[r2SCAN+rVV10//rev-vdW-DF2] HCHO* → HCO* + H* on Ru(0001) precovered with 11.8 O/nm², 1.02 nm² surface supercell (remark: not checked against measurements): ΔrE for separately adsorbed species = -0.08 eV
[r2SCAN meta-GGA] diffusion of the pair of substitutional Ti and a vacancy on Al sites along the Σ5 (310)[001] symmetric tilt grain boundary in CsCl-type RhAl (remark: not checked against measurements): [001] migration barrier = 1.88 eV, [1-30] migration barrier = 3.85 eV, lowest activation energy for migration along the boundary minus that in the bulk = -1.02 eV, migration barrier in the easiest direction minus the bulk's, plus the segregation energy = -1.84 eV
[LAK on r2SCAN geometries] amorphous oxide with a metal composition of In:Ga:Zn = 2:3:1, Ga atom (bonded to 5 O at 1.83 to 2.06 Å), undefected host, quenched structure no. 3 (remark: such values missed their lab check; a learned potential made the glass): ⁷¹Ga C_Q = 8.4 MHz
[optB88-vdW on rev-vdW-DF2 geometries] bare Ir(111), ordered monolayer of the sulfonic acid C18H38O3S (R-SO3H → RSO3* + ½ H2, R = octadecyl), 5.24 molecules per nm², 1 per cell (remark: not checked against measurements; a thicker slab probably binds a little more strongly): ΔE_rxn per molecule (vs uncoated surface + gas, negative if favourable) = -2.83 eV
[HISS] a Si dangling bond (backed by two Si and one Ge) with added Cl near the interface of HfO2/SiO2 on Si0.5Ge0.5(001) strained to Si, 0.6 Å into the Si0.5Ge0.5 from interface 1, the upper (001) face of Si0.5Ge0.5 against SiO2 (remark: one site in one model; the site was built around H, so may be tight; a lower structure may be missing; not checked against measurements): energy released on binding a free Cl atom, with the defect in charge state 0 both before and after = 4.07 eV, binding energy with respect to free atomic chlorine (positive if favorable) for a Fermi level at the Si0.5Ge0.5 valence band edge = 4.07 eV, E_bind(Cl) (isolated-atom reference, exothermic positive, EF at midgap of Si0.5Ge0.5) = 4.07 eV, Eb vs. free Cl atom (EF = Ec of Si0.5Ge0.5, > 0 if bound) = 3.70 eV
[r2SCAN+rVV10] (01-12) InF3, ligand transfer F* + AlCl2(CH3) → Cl* + AlFCl(CH3), which hands Cl to a top In atom (originally bonded to 6 F), surface unit cell of 1.17 nm² (remark: the path is probably at a poor site): ΔE_ZPE for the reaction, from isolated reactants to isolated products = 0.00 eV
[DFT (PBEsol)] low-cristobalite SiO2(101) (single-silanol coverage: 4.9 nm⁻²), band of the antisymmetric Mo-Cl stretch of Cl bonded to Mo (one mode per cell) at the reacting site after the step O-H* + MoCl5 → O-MoCl4* + HCl, 1.6 nm² supercell (remark: such values missed their lab check in r2SCAN+rVV10; the product may have lower forms; less sure, as it couples to atoms that were held): vibrational frequency in the harmonic approximation = 433 1/cm
[r2SCAN meta-GGA] B diffusion along the Σ19 (116)[1-10] symmetric tilt grain boundary in bcc W (remark: this method missed its lab check): segregation energy relative to the most stable site in bulk W (negative = favourable) = -4.13 eV
[r2SCAN+rVV10] amorphous phase of GeS2, reaction Ge-S + NH3 → Ge-NH2 + H-S of one molecule with one Ge-S bond, attack at the Ge of one GeS4 unit, 2.21 Å bond taken as typical, leaving S shared by 2 Ge with a bridging angle of 99° (remark: not checked against measurements; a learned potential made the glass): pre-reactive complex energy relative to the separated reactants (free molecule and empty glass) = -0.69 eV
[HISS] As_Ga defect close to the pseudomorphic In0.5Ga0.5As-on-InP(001) interface, d = 2.3 Å from interface 1 into In0.5Ga0.5As, NN: 4 As (remark: one site in one model; the same calculation in HSE06 missed its lab check): thermodynamic charge transition level ε(+2/+1) referenced to the In0.5Ga0.5As valence band maximum = 0.31 eV, thermodynamic charge transition level ε(+1/0) referenced to the In0.5Ga0.5As valence band maximum = 0.64 eV
[LAK on r2SCAN geometries] amorphous Ga-Zn oxide (Ga:Zn = 2:1), O atom (neighbours Ga at 1.87 Å (which has 4 O), Ga at 1.90 Å (4 O), Ga at 1.91 Å (4 O); 2.51 Å from the defect) at an O vacancy (charge 0; the missing O was bonded to 2 Ga and 1 Zn; nearest metals Ga at 1.6 Å, Zn at 1.8 Å, Ga at 2.3 Å, Ga at 2.5 Å and Zn at 3.4 Å) (remark: such values missed their lab check; a learned potential made the glass): ¹⁷O quadrupolar coupling constant C_Q = 5.08 MHz, EFG asymmetry parameter η = 0.23
[rev-vdW-DF2] amorphous HfO2 with a surface OH density of 6.7 nm⁻², band of the bend of OH bonded to two Hf (the highest in wavenumber of 5 such; one mode per cell) at the reacting site before the step O-HfCl3* + H2O → O-HfCl2(OH)* + HCl (earlier: HfCl4 binds at O-H and loses Cl as HCl), 1.2 nm² supercell (remark: such values missed their lab check in r2SCAN+rVV10; one small patch, and a learned potential made the glass): vibrational frequency in the harmonic approximation = 1282 1/cm